a-Si$_{0.72}$Mg$_{0.28}$O$_x$N$_y$ (N/(N+O) = 0.16)
functional: r2SCAN
remark: a learned potential made the glass
calculated energy gap including band tails: 3.61 eV

a-Si$_{0.5}$Y$_{0.36}$Al$_{0.14}$O$_{1.75}$
functional: HSE06
remark: a learned potential made the glass
calculated energy gap including band tails: 5.74 eV

a-Al$_{0.405}$Si$_{0.375}$Ta$_{0.12}$Y$_{0.1}$O$_x$N$_y$ (N/(N+O) = 0.2)
functional: HSE06
remark: a learned potential made the glass
calculated energy gap including band tails: 4.29 eV

a-Mg$_{0.5}$Si$_{0.43}$Ti$_{0.07}$O$_{1.5}$
functional: HSE06
remark: a learned potential made the glass
calculated energy gap including band tails: 4.68 eV